Calculated properties

Calculations on a neutral Si-on-C antisite defect (Si_{C}) (3-fold site) in hexagonal TaSiC2 [P6_3mc] (supercell size: 32 atoms, reference: pure elements) with GGA-PBEsol (remark: doubtful: it includes the strain energy of another functional's geometry) yield an E_form of 1.47 eV.

With GGA-PBEsol, we obtain for a neutral missing Si atom (v_{Si}) (site 1 of 5) in monoclinic ordered TiSi0.875Ge0.125 [P2/m] (supercell size: 32 atoms, reference: pure elements) an E_form of 2.32 eV.